Compound	Space group	System	Theory	Result	observed
triclinic Bi$_2$CuO$_4$	P-1	-	r2SCAN+U+rVV10	net moment 0.00 μB per atom	-
tetragonal Rb$_2$PdGeO$_4$	P4$_2$/n	-	DFT-r2SCAN	energy of formation -1.49 eV per atom	-
rhombohedral SrY$_2$Te$_4$	R-3m	-	r2SCAN+rVV10	volume 35.2 Å³ per atom	-
rhombohedral ScHf$_3$TaC$_5$	R-3m	-	DFT-r2SCAN	volume 12.2 Å³ per atom	-
VO2F	P2/c	(010) surface	r2SCAN+rVV10	surface energy 0.21 J/m²	-
Ta12MoO33	C2	-	DFT-HSE06	volume 13.8 Å³ per atom	-
monoclinic GdY$_{16}$ScGa$_6$O$_{36}$	Cm	(010) slab	DFT-r2SCAN	surface energy 2.09 J/m²	-
SnV2O7	Pa-3	-	DFT-r2SCAN	bulk modulus 67 GPa	-
CsBaVO4	Pnma	-	DFT-HSE06	calculated least direct gap 5.65 eV	-
trigonal Sc$_6$Ge$_5$Se$_{18}$	P-3m1	-	r2SCAN+rVV10	density 4.77 g/cm³; energy above competing phases 113 meV/atom; cohesive energy 4.30 eV/atom; states at Fermi level 0.62 per eV per atom	-
MgZn2TeSe2	P21	-	r2SCAN+rVV10	net moment 0.00 μB per atom	-
cubic KPO$_3$	P2$_1$3	-	BEEF-vdW	net moment 0.00 μB per atom	-
orthorhombic La$_4$PoTe$_5$	Pmc2$_1$	-	DFT-HSE06	calculated least direct gap 0.54 eV; calculated band gap with spin-orbit coupling 0.24 eV	-
triclinic Hf$_7$ZrO$_{16}$	P1	-	DFT-r2SCAN	density 9.90 g/cm³; energy above competing phases 20 meV/atom; cohesive energy 7.76 eV/atom	-
trigonal HfZr$_3$C$_2$	P-3m1	-	DFT-r2SCAN	volume 17.1 Å³ per atom	-
cubic LaYPb$_6$	Fm-3m	-	DFT-r2SCAN	shear modulus 16 GPa; Young's modulus 43 GPa	-
hexagonal MnO	P6$_3$/mmc	-	r2SCAN+U	largest atomic moment 4.09 μB; magnetisation 0.00 T; lead of parallel spins over the best other order -89.6 meV per magnetic atom	MnO (rock-salt, Fm-3m): ordered moment 4.7 μB (for Mn)
monoclinic Ba$_8$O(O$_2$)$_7$	C2/m	-	DFT-r2SCAN	depth of the self-trapped hole's level 2.12 eV; hole self-trapping energy 0.87 eV; depth of the level of a hole self-trapped on O 2.12 eV	-
orthorhombic TlGa$_3$O$_6$	Pna2$_1$	-	DFT-r2SCAN	energy of formation -1.73 eV per atom	-
AlTiSbO6	Pnc2	interstitial F	r2SCAN, against HSE06's band edges	defect's donor level, below the conduction-band bottom 1.99 eV; defect's acceptor level, above the valence-band top 2.06 eV; defect's deepest level, from the nearer band edge 1.99 eV	-
orthorhombic Fe$_2$TcIn	Cmcm	-	DFT-r2SCAN	energy of formation 0.01 eV per atom	-
triclinic B$_2$SeS	P-1	-	the study of doping limits (r2SCAN+rVV10, against HSE06's band edges)	n-type doping limit below the conduction-band bottom 0.20 eV; p-type doping limit above the valence-band top -1.35 eV	-
orthorhombic KNb$_3$O$_8$	Cmcm	-	DFT-HSE06	energy of formation -2.72 eV per atom	-
trigonal Rb$_2$La$_5$In$_2$Te$_6$	P-3m1	-	r2SCAN+rVV10	energy of formation -1.57 eV per atom	-